{"compound": "2H-tungsten diselenide", "space_group": "P6_3/mmc, #194", "system": "tungsten divacancy (VW–VW), 2H polytype, at the measured lattice, charge 0, atom: Se with 2 W at 2.47 to 2.54 Å, 2.5 Å from the defect", "method": "r2SCAN ΔSCF", "remark": "such values missed their lab check, which had only other elements", "core-level Se 3d binding-energy shift (relative to the perfect crystal) [eV]": -1.05, "initial-state part of the Se 3d shift (relative to the perfect crystal) [eV]": -0.78, "final-state (screening) part of the Se 3d shift (relative to the perfect crystal) [eV]": -0.27}
{"compound": "diamond cubic Si", "space_group": "Fd-3m", "system": "B on Si's site next to Se on Si's site, charge +1, atom: Se with 1 B at 2.46 Å and 3 Si at 2.50 Å, part of the defect", "method": "r2SCAN ΔSCF", "remark": "such values missed their lab check, which had only other elements; one k-point can split like atoms by about 0.3 eV; less sure, as charge may have moved towards the hole", "core-level Se 3d binding-energy shift (relative to Se on Si's site at charge 0) [eV]": 0.87, "final-state (screening) part of the Se 3d shift (relative to Se on Si's site at charge 0) [eV]": 0.09}